DFT results

Al5Mo (R-3c), 0.2 at.% excess Al | r2SCAN + dilute-defect thermodynamics (remark: this method missed its lab check on diffusion in compounds; a lower path may exist) | Q$_{eff}$ for basal-plane diffusion via divacancies at 300 °C, E$_{f}$ + E$_{m}$ 5.14 eV | Q$_{eff}$ (E$_{f}$ + E$_{m}$) for diffusion via Mo interstitials, ⊥ c, 300 °C 8.19 eV
Al$_{3}$V (I4/mmm), 0.2 at.% excess Al, D022 structure | PBEsol + dilute-defect thermodynamics (remark: the same calculation in r2SCAN missed its lab check on diffusion in compounds; a lower path may exist; uses lower magnetic states in which it wasn't relaxed) | Q$_{eff}$ for c-axis diffusion via divacancies at 300 °C, E$_{f}$ + E$_{m}$ 4.79 eV